Computed values

Within r2SCAN, wurtzite MgO (P63mc) is found to have a density of 2.840 g/cm³, a mean distance to the nearest neighbour of 1.971 Å, a lattice constant a of 3.289 Å, a lattice constant c of 5.032 Å and a mean distance from the Mg site to its 4 nearest neighbours of 1.975 Å. Experiment gives MgO (Fm-3m) a density of 3.58 g/cm³ (Irtran 5).
rhombohedral Cs2K2SSe (R3m) was studied in r2SCAN, where its density equals 2.966 g/cm³, its mean distance to the nearest neighbour equals 3.414 Å, its mean distance from Cs to its 4 nearest neighbours equals 3.459 Å and its mean distance from K to its 4 nearest neighbours equals 3.459 Å.
Cu3P2 (P-4m2) was studied in r2SCAN, where its density equals 6.109 g/cm³, its mean distance to the nearest neighbour equals 2.320 Å, its lattice constant a equals 3.453 Å, its lattice constant c equals 5.760 Å and its mean distance from the Cu site to its first shell of neighbours equals 2.403 Å.
cubic AuInGe (F-43m) was studied in r2SCAN, where its density equals 9.577 g/cm³, its mean distance to the nearest neighbour equals 2.787 Å, its lattice constant a equals 6.436 Å and its mean distance from the Au site to its 4 nearest neighbours equals 2.787 Å.
Within r2SCAN, tetragonal CuHg2GaTe4 (I-42m) is found to have a density of 6.951 g/cm³, a mean distance to the nearest neighbour of 2.663 Å, a lattice constant a of 6.255 Å, a lattice constant c of 12.76 Å and a mean distance from the Hg site to its 4 nearest neighbours of 2.830 Å.
HgZn3Se4 (R3m) was studied in HSE06, where its density equals 6.000 g/cm³, its mean distance to the nearest neighbour equals 2.488 Å, its lattice constant a equals 4.107 Å, its lattice constant c equals 40.50 Å and its mean distance from the Hg site to its 4 nearest neighbours equals 2.625 Å.
Within r2SCAN, tetragonal Ba2MgS2BrCl (I4mm) is found to have a density of 3.952 g/cm³, a mean distance to the nearest neighbour of 2.808 Å, a lattice constant a of 4.957 Å, a lattice constant c of 16.36 Å, a mean distance from Br to its nearest neighbour of 3.140 Å and a mean distance from Cl to its nearest neighbour of 2.710 Å.
rhombohedral Bi2ScAlO6 (R3) was studied in HSE06, where its density equals 7.794 g/cm³, its mean distance to the nearest neighbour equals 2.001 Å, its lattice constant a equals 5.562 Å, its lattice constant c equals 13.98 Å, its mean distance from Al to its 6 nearest neighbours equals 1.936 Å and its mean distance from Sc to its 6 nearest neighbours equals 2.104 Å.
tetragonal YCr2Ga2C (P4/mmm) was studied in r2SCAN, where its density equals 6.421 g/cm³, its mean distance to the nearest neighbour equals 2.285 Å, its lattice constant a equals 3.992 Å, its lattice constant c equals 5.587 Å and its mean distance from the Cr site to its 2 nearest neighbours equals 1.996 Å.
vacancy-ordered double perovskite Rb2SnCl6 was studied in r2SCAN, where its density equals 3.164 g/cm³, its mean distance to the nearest neighbour equals 2.704 Å, its lattice constant a equals 10.18 Å and its mean distance from the Sn site to its 6 nearest neighbours equals 2.448 Å. In experiments on it, a = 10.12 Å (K2PtCl6 type (J11)).
InAl3P2SbAs (Cm) was studied in HSE06, where its density equals 3.874 g/cm³, its mean distance to the nearest neighbour equals 2.465 Å, its lattice constant a equals 8.171 Å, its lattice constant b equals 8.216 Å, its lattice constant c equals 5.802 Å and its β of the conventional cell equals 90.23 °.
orthorhombic MgCuZn2 (Cmmm) was studied in r2SCAN, where its density equals 6.244 g/cm³, its mean distance to the nearest neighbour equals 2.701 Å, its lattice constant a equals 5.402 Å, its lattice constant b equals 5.403 Å, its lattice constant c equals 3.983 Å and its mean distance from the Cu site to its 12 nearest neighbours equals 2.740 Å.
Within r2SCAN, cubic RhAl (P213) is found to have a density of 7.854 g/cm³, a mean distance to the nearest neighbour of 2.503 Å, a lattice constant a of 4.789 Å and a mean distance from the Rh site to its 7 nearest neighbours of 2.566 Å. In experiments on RhAl (Pm-3m), the density is 8.1 g/cm³ (X-ray).
monoclinic TaRe3 (P2/m) was studied in r2SCAN, where its density equals 19.87 g/cm³, its mean distance to the nearest neighbour equals 2.675 Å, its lattice constant a equals 2.738 Å, its lattice constant b equals 4.422 Å, its lattice constant c equals 5.192 Å and its β of the conventional cell equals 100.5 °. Measurements on TaRe3 (I-43m) find a density of 19.3 g/cm³ (approximate).
HgPb3Se3Te (R3m) was studied in HSE06, where its density equals 7.594 g/cm³, its mean distance to the nearest neighbour equals 2.767 Å, its lattice constant a equals 10.22 Å, its lattice constant c equals 8.606 Å and its mean distance from the Hg site to its 3 nearest neighbours equals 2.623 Å.
cubic SrPdCd4 (F-43m) was studied in r2SCAN, where its density equals 7.975 g/cm³, its mean distance to the nearest neighbour equals 3.015 Å, its lattice constant a equals 8.124 Å and its mean distance from the Cd site to its 6 nearest neighbours equals 2.872 Å.
orthorhombic La3YBi4 (Cmmm) was studied in r2SCAN, where its density equals 7.818 g/cm³, its mean distance to the nearest neighbour equals 3.263 Å, its lattice constant a equals 9.302 Å, its lattice constant b equals 13.16 Å, its lattice constant c equals 4.656 Å and its mean distance from the Bi site to its 6 nearest neighbours equals 3.291 Å.
Within r2SCAN+D3(BJ), AuAsSe4 (P-1) is found to have a density of 5.577 g/cm³, a mean distance to the nearest neighbour of 2.359 Å, a lattice constant a of 6.008 Å, a lattice constant b of 7.491 Å, a lattice constant c of 8.055 Å and a mean distance from As to its 4 nearest neighbours of 2.336 Å.
rhombohedral LaPdAg2 (R3m) was studied in r2SCAN, where its density equals 8.524 g/cm³, its mean distance to the nearest neighbour equals 2.837 Å, its lattice constant a equals 4.649 Å, its lattice constant c equals 14.40 Å and its mean distance from the Ag site to its first shell of neighbours equals 2.919 Å.
AgAu5In (Cm) was studied in r2SCAN, where its density equals 15.93 g/cm³, its mean distance to the nearest neighbour equals 2.902 Å, its lattice constant a equals 9.406 Å, its lattice constant b equals 4.087 Å, its lattice constant c equals 6.600 Å and its β of the conventional cell equals 97.24 °.
ScZnAlO4 (Imma) was studied in r2SCAN, where its density equals 4.491 g/cm³, its mean distance to the nearest neighbour equals 1.956 Å, its lattice constant a equals 5.839 Å, its lattice constant b equals 6.059 Å, its lattice constant c equals 8.416 Å and its mean distance from the Al site to its 6 nearest neighbours equals 1.944 Å.
Within r2SCAN, Hf3TaO (Pm-3m) is found to have a density of 13.94 g/cm³, a mean distance to the nearest neighbour of 2.402 Å, a lattice constant a of 4.436 Å and a mean distance from the O site to its 6 nearest neighbours of 2.218 Å.
Within r2SCAN+rVV10, Sn2CrMoS8 (P3m1) (remark: not the ground state) is found to have a density of 4.379 g/cm³, a lattice constant a of 3.408 Å and a lattice constant c of 24.20 Å.
Within r2SCAN, tetragonal Cu3Ag (I4/mmm) is found to have a density of 9.576 g/cm³, a mean distance to the nearest neighbour of 2.635 Å, a lattice constant a of 3.727 Å, a lattice constant c of 7.453 Å and a mean distance from the Cu site to its 12 nearest neighbours of 2.635 Å.
Within r2SCAN, tetragonal ZnTi (P4/nmm) is found to have a density of 6.103 g/cm³, a mean distance to the nearest neighbour of 2.696 Å, a lattice constant a of 2.866 Å, a lattice constant c of 7.505 Å and a mean distance from the Zn site to its 12 nearest neighbours of 2.752 Å.
Within PBEsol, tetragonal CdInGaTe4 (I-4) is found to have a density of 5.866 g/cm³, a mean distance to the nearest neighbour of 2.687 Å, a lattice constant a of 6.124 Å, a lattice constant c of 12.19 Å and a mean distance from the Cd site to its 4 nearest neighbours of 2.822 Å.
trigonal CaSnSeO6 (P312) was studied in r2SCAN, where its density equals 4.884 g/cm³, its mean distance to the nearest neighbour equals 1.903 Å, its lattice constant a equals 5.119 Å, its lattice constant c equals 5.001 Å and its mean distance from the Ca site to its 6 nearest neighbours equals 2.391 Å.
Within r2SCAN, Li2BeZnSb2 (P-4m2) is found to have a density of 4.643 g/cm³, a mean distance to the nearest neighbour of 2.666 Å, a lattice constant a of 4.379 Å, a lattice constant c of 6.188 Å and a mean distance from the Be site to its 4 nearest neighbours of 2.634 Å.
Within r2SCAN, A15 Ta3Sn ((001) in-plane biaxial strain of -2.4%) is found to have a density of 15.25 g/cm³, a mean distance to the nearest neighbour of 2.668 Å, a shortest distance from Sn to its first shell of neighbours of 2.899 Å, a longest distance from Sn to its first shell of neighbours of 2.981 Å and a strain normal to the (001) plane of 1.890 %.
Within r2SCAN, tetragonal Au2AlGaS4 (I-4) is found to have a density of 6.123 g/cm³, a mean distance to the nearest neighbour of 2.331 Å, a lattice constant a of 5.638 Å, a lattice constant c of 10.56 Å and a mean distance from the Au site to its 4 nearest neighbours of 2.514 Å.
Within HSE06, monoclinic Y4ScInN6 (Pm) is found to have a density of 6.054 g/cm³, a mean distance to the nearest neighbour of 2.343 Å, a lattice constant a of 5.870 Å, a lattice constant b of 3.387 Å, a lattice constant c of 8.268 Å and a β of the conventional cell of 90.42 °.
Within HSE06, cubic Na2PtF6 (Fm-3m) is found to have a density of 4.660 g/cm³, a mean distance to the nearest neighbour of 2.128 Å, a lattice constant a of 7.969 Å and a mean distance from the Na site to its 12 nearest neighbours of 2.818 Å.